OsRbCsO4 (I-4, no. 82) | HISS+SOC (remark: doubtful) | mean electron mass 3.16 electron masses
Na2Mg2SbBi (P4mm, no. 99) | r2SCAN+rVV10 | mean electron mass 0.12 electron masses
PdRb2H6 (Fm-3m, no. 225) | r2SCAN meta-GGA | mean electron mass 0.70 electron masses
CsAg2Br3 (Immm) | r2SCAN+D3(BJ)-ATM+SOC | mean electron mass 0.30 electron masses
Rb2AsCl5 (I4mm, no. 107) | DFT (PBEsol) (remark: doubtful) | mean electron mass 1.38 electron masses
GaPt2Zr2Sb (I-42d, no. 122) | GLLB-SC (remark: doubtful) | mean electron mass 0.78 electron masses
HfCuBiS4 (Imma, no. 74) | GAM | mean electron mass 0.41 electron masses
SnK2Cl6 (P-3m1, no. 164) | r2SCAN+rVV10 | mean electron mass 0.59 electron masses
Ga4LuN5 (I4/m, no. 87) | r2SCAN meta-GGA | mean electron mass 0.27 electron masses
PtLiCsF6 (P312, no. 149) | r2SCAN+SOC (remark: doubtful) | mean electron mass 5.20 electron masses
ZrZnIn2N4 (Pm, no. 6) | DFT (PBEsol) | mean electron mass 0.18 electron masses
ThLi2Cs2O4 (C2/m, no. 12) | HLE16 (remark: doubtful) | mean electron mass 6.74 electron masses